DFT results

Crystal  Space group  Functional  Atomic volume [Å³/atom]
Fr2LuAgI2Br4  I4/mmm, #139  r2SCAN+SOC  38.2